First-principles data

Task: estimate the r2SCAN meta-GGA result for Mg3Nb on amorphous HfO2 (remark: a learned potential made the glass; this method failed a lab check: effective work function on HfO₂).
Answer: Φm,eff 3.295 eV

Q: What does r2SCAN+rVV10 give for a cubic Fe(111)/hexagonal GaS(0001) junction (remark: this method failed a lab check: work of separation)?
A: The work of separation is 0.94 J/m^2.

Task: estimate the r2SCAN meta-GGA result for crystalline Ti3Zr on amorphous Al2O3 with 7 O/nm² between them (remark: a learned potential made the glass).
Answer: work function of the separated electrode 3.360 eV and unrelaxed work of separation 2.130 J/m^2

Task: estimate the r2SCAN meta-GGA result for Se substituting for P at the Au(001)/InP(001) interface (2D concentration of 0.72×10¹⁴ atoms per cm²) (remark: the Fermi level reaches a band edge; an idealized interface; this method failed its lab check on Si and Ge).
Answer: dopant-induced shift of the electron Schottky barrier -0.16 eV

Task: estimate the r2SCAN+rVV10 result for a face-centered cubic Rh(111)/trigonal Ge2Sb2Te5(0001) junction (remark: this method failed a lab check: work of separation).
Answer: work of separation 1.89 J/m^2

Q: What does r2SCAN+rVV10 with HSE06 band edges give for F-43m GaN(100) on P-4m2 HgCdTe2(001) [zincblende (100)]?
A: The Ev(film) - Ev(substrate) is -1.60 eV and the Ec(film) - Ec(substrate) is 0.97 eV.

Q: What does r2SCAN+rVV10 give for a tetragonal Ba4As2O(001)/orthorhombic Sb2Se3(100) junction?
A: The work of separation is 0.75 J/m^2, the smallest cross-interface atomic separation is 2.50 Å and the interface dipole barrier is -1.08 eV.

Task: estimate the r2SCAN+rVV10 result for a cubic TiN(100)/cubic K2PdCl6(100) junction (remark: this method failed a lab check: work of separation).
Answer: work of separation 0.54 J/m^2

Task: estimate the r2SCAN with HSE06 band edges result for a crystalline HfWN2 gate on amorphous Al2O3, with 4.5 O/nm² at the interface (remark: a learned potential made the glass; doubtful).
Answer: p-type Schottky barrier 3.599 eV

Q: What does r2SCAN with HSE06 band edges give for VIr in contact with Ge(100) (remark: this method failed its lab check)?
A: The n-type Schottky barrier is 0.39 eV and the p-type Schottky barrier is 0.27 eV.

Q: What does r2SCAN+rVV10 with HSE06 band edges give for a film of Mn5Si3-type Y5Si3(0001) on rhombohedral KNdS2(0001) (remark: this method failed a lab check: a barrier's change between two metals on one substrate; 4f levels left out)?
A: The n-type Schottky barrier is 0.14 eV and the p-type Schottky barrier is 2.93 eV.

Task: estimate the r2SCAN+rVV10 with HSE06 band edges result for a film of hexagonal TaB2(0001) on cubic CuBr(110) (remark: this method failed a lab check: a barrier's change between two metals on one substrate).
Answer: n-type Schottky barrier 1.19 eV and p-type Schottky barrier 1.00 eV

Task: estimate the HSE06 hybrid DFT result for substitutional S on the Si site at the TiSi(010)/Si(110) interface (2D concentration of 1.59×10¹⁴ atoms per cm²) (remark: the contact is strongly strained; an idealized interface; the same calculation in r2SCAN failed its lab check).
Answer: dopant segregation energy (interface minus Si bulk) -2.62 eV, dopant energy at the interface relative to that in bulk TiSi -1.15 eV and partition energy ΔE_part (TiSi − Si) -1.47 eV

Q: What does r2SCAN+rVV10 with HSE06 band edges give for a film of hexagonal NbN(10-10) on monoclinic Ag2SiS3(001) (remark: this method failed a lab check: a barrier's change between two metals on one substrate)?
A: The n-type Schottky barrier is 1.94 eV and the p-type Schottky barrier is 0.56 eV.

Task: estimate the r2SCAN+rVV10 with HSE06 band edges result for a tetragonal InGaSb2(100) [zincblende (110)]/scheelite ZrGeO4(112) stack.
Answer: Ev(film) - Ev(substrate) 3.28 eV and Ec(film) - Ec(substrate) -2.43 eV

Q: What does r2SCAN+rVV10 give for the TaSe2–single-layer GeS interface?
A: The unrelaxed work of separation W_sep is 0.313 J/m^2, the interlayer distance is 3.216 Å, the WF of the contact is 5.589 eV and the change in E_vac after adding the 2D layer is -0.271 eV.